Al5PSb4 (I-4) was studied in PET-MAD-S 1.6 (machine-learned potential), where its volume equals 27.4 Å³ per atom.